crystal	symmetry	method	formation energy [eV per atom]
CuRb₄Ge₂O₇	P1̄	DFT-r2SCAN	-1.71
La₂As	I4/mmm	r²SCAN+rVV10	-1.19
LaY3B24	Pmmm	DFT-r2SCAN	-0.50
NbMnCoIr	Pmmm	DFT-r2SCAN	-0.32